Q: What does r2SCAN+rVV10 give for a bilayer of α-In2Se3-type Ga2Se3 (fourfold side down) in AbBcA CaAbC stacking (stacking sequence read from the bottom up, capital letters denote anions) (remark: not checked against measurements)?
A: The VB maximum at 0.32 of the Γ-to-M segment (upper vacuum level set to zero) is -6.371 eV, the wavefunction weight on layer 1 from the bottom at the valence band edge E_v is 0.00 %, the wavefunction weight on layer 2 from the bottom at the valence band edge E_v is 100 %, the energy of the conduction band bottom at M with the top-side vacuum level set to zero is -6.137 eV, the layer 1 character of the conduction-band minimum (bottom layer = 1) is 97 % and the layer 2 character of the conduction-band minimum (bottom layer = 1) is 3 %.

Q: What does rev-vdW-DF2 give for atomic H adsorbed on clean Ru(0001) (adsorbate density 0.99 nm^-2)?
A: The shortest adsorbate–surface H–Ru distance is 1.90 Å.

Q: What does DFT (r2SCAN) give for Cd_Ga in beta-Ga₂O₃ [C2/m, #12] (-1 charge state, on the gallium site with 6 oxygen neighbors between 1.94 and 2.07 Å) (remark: such values missed their lab check)?
A: The O 1s E_B(defective) − E_B(pristine) in the initial-state picture for an atom 2.1 Å from the defect centre is -0.94 eV, the initial-state chemical shift of the O 1s binding energy with respect to the defect-free host, averaged over 2 atoms located 2.2 Å from the center of the defect is -0.86 eV, the initial-state chemical shift of the O 1s binding energy with respect to the defect-free host, averaged over 3 atoms located 2.3 Å from the center of the defect is -0.71 eV and the O 1s E_B(defective) − E_B(pristine) in the initial-state picture for an atom 3.2 Å from the defect centre is -0.10 eV.

Task: estimate the r2SCAN+rVV10 result for wurtzite AlN with Y on 33.3% of the cation sites ((0001) film at -2% biaxial strain, one quasi-random Al32Y16N48 cell).
Answer: average Bader charge of Al 2.48 e, average Bader charge of Y 1.95 e and average Bader charge of N -2.31 e

Task: estimate the ωB97M-V//ωB97X-D3(BJ) result for the electron-induced dipolar dissociation of gaseous SnHI into H⁻ and SnI⁺ (remark: not checked against measurements).
Answer: thermochemical threshold at 0 K 8.74 eV

Q: What does RPBE on rescaled PBEsol geometries give for a free-standing (110) slab, 0.8 nm thick, of CoAl [Pm3̄m, #221] (4 atomic planes, ordered array of 8.9 H adatoms per nm² on the upper surface, at 300 K, current flow in the [11̄0] direction) (remark: not checked against measurements)?
A: The G_ball/W (ΔE_F = -0.2 eV) is 6.41 G₀/nm, the G_ball/W (ΔE_F = -0.1 eV) is 5.75 G₀/nm, the G_ball/W (ΔE_F = +0.1 eV) is 4.76 G₀/nm and the G_ball/W (ΔE_F = +0.2 eV) is 4.78 G₀/nm.

Task: estimate the hybrid DFT (HSE06) result for an adatom of B on free-standing monolayer 2H-MoS2 (remark: a charge is only barely stable).
Answer: maximum stable charge state 1 e and minimum stable defect charge q_min -1 e

Task: estimate the r2SCAN+rVV10 result for TiF₄ adsorbate on the clean (111) surface of copper (associative (non-dissociative) adsorption at 1.14 nm⁻²) (remark: this method missed its lab check).
Answer: ΔE_ads (negative means binding) -0.39 eV